First-principles data

| Compound | Symmetry | Case | Functional | Remark | Magnetic moment [μB per atom] |
|---|---|---|---|---|---|
| layered LiCrO2 | - | ferromagnetic (11-20) planes stacked antiferromagnetically | r2SCAN | - | 0.0 |
| orthorhombic CuGeO3 | Pmma | +3% shear strain between [001] and [100] | optB88-vdW | - | 0.2 |
| MnPt5Zn4 | P4/mmm | - | LDA | - | 0.4 |
| CsTmS2 | R-3m | - | PBEsol | - | 0.5 |
| mu-Nb6Co7 | - | - | HSE06 | - | 1.0 |
| Ti4CoCu8Al3 | P4/mmm | -0.8% biaxial strain in the (001) plane | HISS | doubtful: the cells may be in different spin or electronic states, so their differences needn't come from the stated change | 0.4 |
| Ni2CuSn | P4/mmm | using the Pd2CuSn cell parameters | r2SCAN+rVV10 | - | 0.0 |
| Mn2FeAl3 | P4/mmm | - | r2SCAN | - | 0.0 |
| K2MoOCl5 | I4mm | - | LAK | - | 0.1 |
| HfVSn2S8 | P3m1 | spins ferromagnetic | r2SCAN+D3(BJ) | - | 0.1 |
| CrCo2CuN | P4/mmm | - | PBEsol+SOC | - | 0.8 |
| MnFe5Al4 | P4/mmm | - | r2SCAN | - | 0.9 |